DFT-r2SCAN gives an extra Rh atom in amorphous Si3N4 (charge +3, mean over cells' lowest sites) (remark: this method missed its lab check; a learned potential made the glass; charge or spin leaves the guest in some cells; the guest binds to a flaw of the glass in some cells) a d_min(Rh–X), X = any neighbouring atom of 2.05 angstrom.